LiBe$_{2}$BO$_{4}$ [Pmn2$_{1}$, no. 31]; r2SCAN; magnetic moment: 0.00 μB per atom